- rhombohedral Co₃Sn₂Ti₂ [#160], Co-site Al (Al_Co) (site 2 of 3), 1 in 12: r²SCAN lattice constant a 4.265 Å, lattice constant c 20.71 Å, mean distance from the doped site to its 11 nearest neighbours 2.769 Å, change in volume per atom 2.564 %
- PtZnIn, (110) film, about 11 Å thick: MS0 work function 4.37 eV
- rhombohedral C₅Ti₈ [#166]: HSE density of states within about 0.4 eV of the Fermi level 0.339 states/eV per atom
- UFeSi [Pnma], (010) surface, 5.8 Å film: LDA density of states within about 0.2 eV of the Fermi level 1.844 states/eV per atom
- trigonal Ga₇InS₂Se₆ [#156], In-site Pb (Pb_In), 1 in 4: rVV10 (remark: doubtful: the moment doesn't fit the electron count, so bands are partly filled on this k-mesh) net spin moment of the cell 0.556 μB, largest spin moment on one atom 0.098 μB
- monoclinic AlGa₃InSb₅ [#8], neutral vacancy on the Ga sublattice (V_Ga) (site 2 of 3), 30-atom cell: r²SCAN net spin moment of the cell 1 μB, largest spin moment on one atom 0.137 μB
- monoclinic MoSe₂Te₁₀Ti₄W [#8]: optPBE-vdW theoretical band gap 0.00 eV
- cubic CMn₄ [#221], neutral vacancy on the Mn sublattice (V_Mn) (12-fold site), 40-atom cell: r²SCAN mean outward shift of the defect site's first shell of neighbours 0.019 Å, largest shift of a host atom 0.019 Å
- hexagonal CoNi₅ [#187], (112̄0) face, 6.1 Å film: GGA-PBEsol work function 4.65 eV
- rhombohedral Ag₂Br₆Mo [#148]: r2SCAN+rVV10 volume 26.9 Å³ per atom
- MnSe [I-4m2], Al substituting for Mn, 1 in 16: HSE (remark: doubtful: it includes the strain energy of another functional's geometry) substitution energy 1.75 eV
- BaMgAu2Zn2 [P-3m1], (10-10) surface, 7.8 Å film: r²SCAN surface energy 0.82 J/m²